Simulation summary

Li6LaAs3 (space group R-3m), temperature: 900, bands: hse06, carriers: electrons, doping: 19 by phonons at Γ and the response to a field (r2SCAN) => zero-frequency dielectric constant ε(0) given to AMSET 24.9, effective POP energy 30 meV
HgMo$_3$S$_6$ (space group P6$_3$22), temperature: 900, bands: hse06, carriers: holes, doping: 19 by phonons at Γ and the response to a field (r2SCAN+rVV10) => zero-frequency dielectric constant ε(0) given to AMSET 9.3, effective POP energy 13 meV
HgAs$_2$ (space group P$\bar{3}$m1) by phonons at Γ and the response to a field (r2SCAN) => zero-frequency dielectric constant ε(0) given to AMSET 11.1, effective POP energy 3 meV
NaBiTeSe (space group R3m), temperature: 900, bands: hse06, carriers: holes, doping: 19 by phonons at Γ and the response to a field (r2SCAN) => zero-frequency dielectric constant ε(0) given to AMSET 46.2, effective POP energy 20 meV
Ag2PdO2 (space group Immm), temperature: 300, bands: hse06, carriers: electrons, doping: 19 by phonons at Γ and the response to a field (r2SCAN+rVV10) => zero-frequency dielectric constant ε(0) given to AMSET 21.5, effective POP energy 18 meV
Zr2Ni2InBi (space group I-42d), temperature: 900, bands: hse06, carriers: electrons, doping: 19 by phonons at Γ and the response to a field (r2SCAN+rVV10) => zero-frequency dielectric constant ε(0) given to AMSET 26.7, effective POP energy 30 meV
AuAlSnTe4 (space group I-4), temperature: 600, bands: hse06, carriers: holes, doping: 19 by phonons at Γ and the response to a field (r2SCAN+rVV10) => zero-frequency dielectric constant ε(0) given to AMSET 14.4, effective POP energy 19 meV
cinnabar-type HgSe, temperature: 600, bands: hse06, carriers: electrons, doping: 19 by phonons at Γ and the response to a field (r2SCAN+rVV10) => zero-frequency dielectric constant ε(0) given to AMSET 23.1, effective POP energy 12 meV